tetragonal In2GaAs2Sb (I-4m2, No. 119) by DFT (PBEsol) -> G_H 25.68 GPa, Hill-averaged Young's modulus 66.39 GPa, c11 91.60 GPa, c12 26.75 GPa, c13 41.54 GPa, c33 76.90 GPa
zinc-blende ZnSe (F-43m), +2.4% biaxial strain in the (001) plane, other dimensions held by HSE06@PBE -> theoretical VBM–CBM gap 2.1 eV; vs experiment: unstrained ZnSe (F-43m): band gap 2.7 eV (bulk)